Computed values

Compound & Space group & System & Method & Remark & Substitution energy [eV] \\
\hline
TiS2 & I41/amd & Mo substituting for Ti, 1 in 8 & r2SCAN+D3(BJ)+SOC & doubtful & 2.83 \\